rev-vdW-DF2 on r2SCAN+rVV10 geometries run on ZrSiO4 in the amorphous state, one Ar atom (remark: not checked against measurements; a learned potential made the glass) finished: solution energy E_sol at the lowest-energy site (gas-phase reference, negative = bound, median over 5 simulation cells) = 0.40 eV
r2SCAN on r2SCAN+rVV10 geometries run on GeSe2 in the amorphous state, one Kr atom (remark: not checked against measurements; a learned potential made the glass; in some cells counted from a lower form of the glass) finished: solution energy E_sol at the lowest-energy site (gas-phase reference, negative = bound, median over 5 simulation cells) = 0.07 eV
PBE0-D3(BJ) on r2SCAN+rVV10 geometries run on MgAl2O4 in the amorphous state, one Ar atom (remark: not checked against measurements; a learned potential made the glass) finished: solution energy E_sol at the lowest-energy site (gas-phase reference, negative = bound, median over 5 simulation cells) = 1.39 eV
r2SCAN+rVV10 run on amorphous H12Si108 (a-Si:H, 10 at.% H), one Kr atom (remark: not checked against measurements; a learned potential made the glass) finished: solution energy E_sol at the lowest-energy site (gas-phase reference, negative = bound, median over 5 simulation cells) = 0.19 eV, dissolution energy at the most favorable site including zero-point energy (referenced to the free gas, negative for binding, median across 5 cells) = 0.20 eV